Simulation summary

Task: estimate the harmonic transition-state theory on r2SCAN+rVV10//rev-vdW-DF2 result for the elementary step CHCHCCH* + * → CHCCHC* + H* on Ru(10-11) (remark: the same calculation in rev-vdW-DF2 missed its lab check on barriers).
Answer: log10 of the forward rate constant in s⁻¹ (200 °C) 8.9, log10 of the forward rate constant in s⁻¹ (300 °C) 9.6, log10 of the forward rate constant in s⁻¹ (400 °C) 10.2 and log10 of the backward rate constant in s⁻¹ (300 °C, per site at unit coverages) 5.3